We ran PBEsol on HSE06 geometries on a N<sub>O</sub>-Si<sub>Zr</sub> pair in monoclinic ZrO<sub>2</sub> (space group #14) (charge +2, spin 1/2, on the O site with 3 Zr at a mean 2.09 Å, about C1 symmetry, nucleus: Zr with 7 O at 2.04 to 2.33 Å, 4.4 Å from the atom with the most spin) (remark: the isotropic part is numerically unsure by about 3 MHz; the isotropic part lacks core polarization) and found that its isotropic ⁹¹Zr hyperfine coupling a is -4.82 MHz. We ran r2SCAN on HSE06 geometries on a Sc<sub>Hf</sub>-Sr<sub>Hf</sub> pair in HfZrO<sub>4</sub> (space group #7) (polar orthorhombic phase, Hf and Zr in alternate (001) planes, charge 0, spin 1/2, about C1 symmetry, nucleus: Zr with 7 O at 2.02 to 2.32 Å, 2.12 Å from the atom with the most spin) (remark: a lower, rearranged state exists; the isotropic part is numerically unsure by about 3 MHz; the isotropic part lacks core polarization; in a test radical the isotropic part was over 25% off the all-electron value) and found that its isotropic ⁹¹Zr hyperfine coupling a is 12.3 MHz.